First-principles data

MgO, Cr_Mg defect, total magnetic moment 2 μB for q = +2 and 3 μB for q = +1 by DD-r²SCAN (remark: such values missed their lab check) -> vertical PL energy, conduction band electron captured by the defect at q = +2 6.23 eV, vertical photoionisation energy for hole release from charge state +2 2.39 eV
Ge(110), with one H on each top Ge atom, after adsorbing 1.5 HCl per nm², reaction HCl(g) → HCl(surface, split or whole), 1.36 nm² cell by RPA@PBEsol//r²SCAN+rVV10 (remark: r2SCAN+rVV10 missed its lab check on metals; a rebuilt layer, which a real surface needn't reach) -> mean reaction energy between zero coverage and this coverage -0.14 eV
hydroxylated wurtzite ZnO(0001), with 5.6 bridging OH per nm², C atom (in C6H15InN; bonded to 2 H, N and C) of the adsorbed product of the step O-H* + InMe2(dmp) → O-InMe(dmp)* + CH4 (dmp = 3-dimethylaminopropyl), coverage 0.92 per nm² by HSE06 ΔSCF on r²SCAN+rVV10 geometries (remark: its lab check passed, but had no case like this; the slab has an unscreened polarization field; the slab's own field lowers the top's lines by roughly 0.2 eV against the substrate's; the product may have lower forms) -> E_B(C 1s) (adsorbate-free surface E_vac = 0, calibrated to one experimental line) 289.43 eV
reaction of Ta(CH₃)₃Cl₂ with CH₃CH₂OH to form Ta(CH₃CH₂O)(CH₃)₂Cl₂ and CH₄ in the gas phase by CCSD(T)//ωB97X-D3(BJ) (remark: the same calculation in ωB97M-V missed its lab check on transition metals' reaction enthalpies) -> ΔH_rxn at 298 K -184.2 kJ mol⁻¹
ordered Hf₀.₅Zr₀.₅O₂ (space group Pc), Rh_Hf defect, total magnetic moment 0 μB for q = -1 and 1 μB for q = -2 by HSE06 (remark: the host also self-traps holes; such values missed their lab check) -> emission linewidth at 0 K for hole capture by the -2 charge state 0.53 eV
c-BN, Fe_B defect, charge -1, spin 2, about D2d symmetry, nucleus: Fe with 4 N at 1.84 Å, part of the defect and with the most spin by HSE06 (remark: transition-metal guests' couplings missed their lab check; the orbital term is left out, and may be large) -> ⁵⁷Fe hyperfine coupling constant A_1 (principal values A_1, A_2, A_3 in order of increasing magnitude) 0.41 MHz, principal component of the ⁵⁷Fe hyperfine tensor (second largest in magnitude) -16.5 MHz, principal ⁵⁷Fe hyperfine coupling constant of largest magnitude -16.5 MHz, ⁵⁷Fe Fermi contact hyperfine term due to core spin polarization -25.7 MHz
amorphous In-Zn oxide (In:Zn = 2:1), O atom (bonded to 3 In and 1 Zn; 3.95 Å from the defect) at interstitial H (charge -1; as H on metal; nearest metals Zn at 1.8 Å, In at 1.9 Å, Zn at 2.3 Å, Zn at 2.9 Å and In at 3.5 Å) by LAK on r²SCAN geometries (remark: such values missed their lab check; a learned potential made the glass; usually not the lowest form at this charge) -> ¹⁷O quadrupole coupling constant (C_Q) -2.44 MHz
t-HfO₂, Ni_Hf defect by HSE06 (remark: less sure for a partly filled d or f shell; an unsure finite-size correction; the host's gap may be too narrow; this method missed its lab check) -> (+6/+5) defect level above the top of the valence band 1.26 eV, (+6/+5) defect level below the bottom of the conduction band 5.07 eV